TaC (Fm-3m), Cu migration by the vacancy mechanism, on Ta's site, paired with a vacancy of Ta / DFT-r2SCAN (remark: not checked against measurements) / solute-vacancy binding energy (positive if they attract): -0.14 eV
ZrN (zirconium(III) nitride) (Fm-3m, No. 225), vacancy-mediated Sn diffusion, on the N sublattice, in a pair with one N vacancy / optB86b-vdW on r2SCAN geometries (remark: not checked against measurements) / solute-vacancy binding energy (positive if they attract): 0.21 eV
RuAl (ruthenium monoaluminide) (Pm-3m, No. 221), vacancy-mediated Au diffusion, on the Ru sublattice, in a pair with one Ru vacancy / DFT-r2SCAN (remark: not checked against measurements) / solute-vacancy binding energy (positive if they attract): 0.21 eV
Ti5Si3 (P63/mcm), Mo migration by the vacancy mechanism, on Ti's site, paired with a vacancy of Ti / PBEsol on r2SCAN geometries (remark: not checked against measurements) / solute-vacancy binding energy (positive if they attract): 0.04 eV
TiTaN₂ (I4₁/amd, No. 141), vacancy-mediated Ni diffusion, ordered alloy, substitutional on the N site, paired with a N vacancy / DFT-r2SCAN (remark: not checked against measurements) / solute-vacancy binding energy (positive if they attract): 0.19 eV
Ta₄N₃ (I4/mmm, No. 139), vacancy-mediated Ru diffusion, ordered alloy, substitutional on the Ta site, paired with a Ta vacancy / DFT-r2SCAN (remark: not checked against measurements) / solute-vacancy binding energy (positive if they attract): 0.37 eV
Al3Sc (Pm-3m), Pd migration by the vacancy mechanism, on Al's site, paired with a vacancy of Al / optB86b-vdW on r2SCAN geometries (remark: not checked against measurements) / solute-vacancy binding energy (positive if they attract): -0.11 eV
Ti₂N (dititanium nitride) (P4₂/mnm, No. 136), vacancy-mediated Ge diffusion, on the Ti sublattice, in a pair with one Ti vacancy / PBEsol on r2SCAN geometries (remark: not checked against measurements; the host rearranges differently round the pair and the lone vacancy) / solute-vacancy binding energy (positive if they attract): 1.27 eV
MoSi₂ (moly disilicide) (I4/mmm, No. 139), vacancy-mediated Al diffusion, on the Si sublattice, in a pair with one Si vacancy / PBEsol on r2SCAN geometries (remark: not checked against measurements; may not be converged with the cell's size) / solute-vacancy binding energy (positive if they attract): -0.13 eV
TiAl₃ (titanium trialuminide) (I4/mmm, No. 139), vacancy-mediated La diffusion, on the Al sublattice, in a pair with one Al vacancy / optB86b-vdW on r2SCAN geometries (remark: not checked against measurements) / solute-vacancy binding energy (positive if they attract): 1.26 eV
NiAl (nickel monoaluminide) (Pm-3m, No. 221), vacancy-mediated Pd diffusion, on the Al sublattice, in a pair with one Al vacancy / optB86b-vdW on r2SCAN geometries (remark: not checked against measurements) / solute-vacancy binding energy (positive if they attract): 0.27 eV
TaSi2 (P6222), Au migration by the vacancy mechanism, on Si's site, paired with a vacancy of Si / RPBE on r2SCAN geometries (remark: not checked against measurements) / solute-vacancy binding energy (positive if they attract): 0.06 eV
V₂AlC (vanadium aluminium carbide) (P6₃/mmc, No. 194), vacancy-mediated Ru diffusion, on the Al sublattice, in a pair with one Al vacancy / DFT-r2SCAN (remark: not checked against measurements) / solute-vacancy binding energy (positive if they attract): -0.04 eV
TiN (titanium(III) nitride) (Fm-3m, No. 225), vacancy-mediated Al diffusion, on the Ti sublattice, in a pair with one Ti vacancy / DFT-r2SCAN (remark: not checked against measurements) / solute-vacancy binding energy (positive if they attract): 0.13 eV
TiSi2 (Fddd), Ni migration by the vacancy mechanism, on Si's site, paired with a vacancy of Si, axes a < b < c / RPBE on r2SCAN geometries (remark: not checked against measurements) / solute-vacancy binding energy (positive if they attract): 0.41 eV
CoSi2 (Fm-3m), Ni migration by the vacancy mechanism, on Co's site, paired with a vacancy of Co / RPBE on r2SCAN geometries (remark: not checked against measurements) / solute-vacancy binding energy (positive if they attract): -0.01 eV